| crystal | symmetry | case | functional | remark | result |
|---|---|---|---|---|---|
| PbMgSe2 | P-6m2 | - | DFT (PBE) | doubtful | density of states within about 0.2 eV of the Fermi level 0.195 states/eV per atom |
| BiIn3Se2Te4 | R3m | - | r2SCAN+rVV10 | - | density of states within about 0.2 eV of the Fermi level 0.188 states/eV per atom |
| AlBNAs | P3m1 | - | DFT-LDA | - | density of states within about 0.2 eV of the Fermi level 0.131 states/eV per atom |
| CSi3 | P3m1 | -0.5% uniaxial strain along [0001] | DFT (PBEsol) | - | density of states within about 0.2 eV of the Fermi level 0.246 states/eV per atom; mean Fermi velocity 5.506 10⁵ m/s; energy relative to the unstrained cell 0.137 meV/atom; uniaxial stress, positive in tension -1.244 GPa |
| Li₃Zn | I4/mmm | - | DFT (PBE) | - | density of states within about 0.2 eV of the Fermi level 0.398 states/eV per atom; mean Fermi velocity 8.176 10⁵ m/s |
| Cs₂PtAuF₆ | Fm3̄m | - | revPBE | - | density of states within about 0.2 eV of the Fermi level 0.181 states/eV per atom |
| CrMnSe₂ | P3̄m1 | pressurized to 10 GPa | DFT-LDA | not the ground state | density of states within about 0.2 eV of the Fermi level 0.762 states/eV per atom; spin polarisation near the Fermi level -13.10 %; largest spin moment on one atom 3.460 μB |
| ZrSnTe4 | P-3m1 | - | vdW-DF-C09 | - | density of states within about 0.2 eV of the Fermi level 0.373 states/eV per atom; shear modulus (Hill average) 12.90 GPa; Young's modulus (Hill average) 34.23 GPa; elastic constant C11 70.37 GPa; elastic constant C12 20.69 GPa; elastic constant C13 17.75 GPa |
| YMo₄N₅ | P4/mmm | - | LAK | - | density of states within about 0.2 eV of the Fermi level 0.699 states/eV per atom |
| ZrNbN₂ | P4/mmm | -2.4% (110) biaxial strain | DFT (PBE) | - | density of states within about 0.2 eV of the Fermi level 0.424 states/eV per atom; mean Fermi velocity 8.409 10⁵ m/s; energy relative to the unstrained cell 28.41 meV/atom; mean in-plane stress, positive in tension -17.95 GPa |
| TaNbNi2Al4 | Cm | at 7.5 GPa | WC | - | density of states within about 0.2 eV of the Fermi level 0.747 states/eV per atom |
| TiNbN₂ | P6̄m2 | - | DFT-LDA | - | density of states within about 0.2 eV of the Fermi level 0.630 states/eV per atom; mean Fermi velocity 2.456 10⁵ m/s; largest spin moment on one atom 0.000 μB |